Calculated properties

formula & space group & case & theory & remark & result \\
\hline
Ti4AuInN2 & P-6m2 & neutral Ti-on-Au antisite, 32-atom cell & vdW-DF-cx & - & density of electronic states g(E) within roughly 0.4 eV on either side of the Fermi level 0.653 states/eV per atom \\
tetragonal Nb$_{5}$Te$_{4}$ & I4/m & - & r2SCAN+SOC & - & density of electronic states g(E) within roughly 0.4 eV on either side of the Fermi level 0.605 states/eV per atom \\
monoclinic C$_{2}$Ti$_{2}$V & C2/m & neutral vanadium antisite on the Ti site (4-fold site), cell size N$_{atoms}$ = 30 & HSE06 & - & density of electronic states g(E) within roughly 0.4 eV on either side of the Fermi level 0.398 states/eV per atom \\
eta-trimanganese dinitride & I4/mmm & Pt$_{\mathrm{Mn}}$ defect (5-fold site), 1/24 substitution & r2SCAN & - & density of electronic states g(E) within roughly 0.4 eV on either side of the Fermi level 0.272 states/eV per atom; DOS spin polarization near E$_{F}$ 14.66 %; total spin moment per cell 5.083 μ_B; largest atomic spin magnetic moment 3.884 μ_B \\
MoSi2-type AlCr$_{2}$ & - & Cu$_{\mathrm{Cr}}$ defect, 1/18 substitution & HSE06 & - & density of electronic states g(E) within roughly 0.4 eV on either side of the Fermi level 0.414 states/eV per atom \\
trigonal Au$_{4}$Ga$_{3}$Sn$_{3}$ & P3m1 & v$_{\mathrm{Au}}^{0}$ defect (site 4 of 4), cell size N$_{atoms}$ = 40 & LDA & - & density of electronic states g(E) within roughly 0.4 eV on either side of the Fermi level 0.362 states/eV per atom \\
ZrNbCAs & P-3m1 & neutral As vacancy, 32-atom cell & PBEsol & - & density of electronic states g(E) within roughly 0.4 eV on either side of the Fermi level 0.312 states/eV per atom \\
α-copper(II) orthovanadate & - & Ir$_{\mathrm{V}}$ defect, 1/4 substitution & PBEsol & doubtful: the moment doesn't fit the electron count, so bands are partly filled on this k-mesh & density of electronic states g(E) within roughly 0.4 eV on either side of the Fermi level 0.439 states/eV per atom; DOS spin polarization near E$_{F}$ -8.37 %; total spin moment per cell 1.184 μ_B; largest atomic spin magnetic moment 0.475 μ_B \\
hexagonal palladium monotelluride & - & Ru$_{\mathrm{Pd}}$ defect, 1/16 substitution & vdW-DF-C09 & - & density of electronic states g(E) within roughly 0.4 eV on either side of the Fermi level 0.567 states/eV per atom \\
tetragonal Co$_{3}$Ni$_{3}$Pt$_{2}$ & P$\bar{4}$m2 & Fe$_{\mathrm{Co}}$ defect (next to 2 Co, 6 Ni and 4 Pt), 1/12 substitution & PBEsol & - & density of electronic states g(E) within roughly 0.4 eV on either side of the Fermi level 1.212 states/eV per atom; DOS spin polarization near E$_{F}$ -54.06 %; total spin moment per cell 33.39 μ_B; largest atomic spin magnetic moment 2.853 μ_B \\
hcp metallic silver & - & Mn$_{\mathrm{Ag}}$ defect, 1/36 substitution & HSEsol & - & density of electronic states g(E) within roughly 0.4 eV on either side of the Fermi level 0.230 states/eV per atom; DOS spin polarization near E$_{F}$ -0.98 %; largest atomic spin magnetic moment 4.645 μ_B \\
Sn2S3Te & Pm & Bi substituting for Sn (site 2 of 4), 1 in 8 & rVV10 & - & density of electronic states g(E) within roughly 0.4 eV on either side of the Fermi level 0.308 states/eV per atom \\